Calculated properties

Co₂OCl₂ [P3̄m1, trigonal] by r²SCAN+rVV10 -> computed band gap 1.36 eV